Crystal  Space group  Case  Functional  Strain normal to the (11-20) plane [%]
MoNb2ZrN4  P-3m1  ε_biax = +2% in the (11-20) plane  GGA-PBEsol  -1.393
SnMgN2  R3m  ε_biax = +1% in the (11-20) plane  GGA-PBEsol  -0.624
Ba2TiVS6  P-3m1  -1.5% biaxial strain in the (11-20) plane  DFT-LDA  1.160
ordered MnSe0.5Te0.5  P-6m2  ε_biax = +0.5% in the (11-20) plane  GGA-PBE  -0.453
Nb5N6  P63/mcm  ε_biax = +3% in the (11-20) plane  DFT-LDA  -1.943
InScY2N4  R3m  ε_biax = +0.5% in the (11-20) plane  GGA-PBE  -0.281
Al2GaIn3Sb6  P3m1  ε_biax = -1% in the (11-20) plane  GGA-PBEsol  0.776
Al2NP  P3m1  -1% biaxial strain in the (11-20) plane  GGA-PBE  0.712
InAlP2  P3m1  -2% biaxial strain in the (11-20) plane  GGA-PBEsol  1.635
GeSi4C4Sn  P3m1  ε_biax = +1.6% in the (11-20) plane  GGA-PBE  -0.709
ScLu2YO6  R3  ε_biax = -1% in the (11-20) plane  r²SCAN  0.630
ordered Ga0.5Al1.5O3  R3  ε_biax = -1.5% in the (11-20) plane  GGA-PBEsol  0.970
Ba2PtAuAs2  P-6m2  -1.5% biaxial strain in the (11-20) plane  GGA-PBE  1.116
AlGaInP3  P3m1  ε_biax = +0.75% in the (11-20) plane  GGA-PBEsol  -0.472
h-MgO  -  ε_biax = -1.6% in the (11-20) plane  GGA-PBE  1.802
2H-InCuO2  -  ε_biax = +1.6% in the (11-20) plane  GGA-PBEsol  -1.589